Compound	Symmetry	Theory	Result
PdTiF6	R-3	DFT (r2SCAN)	bulk elastic modulus 21 GPa
BaSnS3	Pnma, orthorhombic	MPB, on r²SCAN+rVV10 with the gap of HSE06	lower wavelength bound of a waveguide's anomalous-dispersion regime 831 nm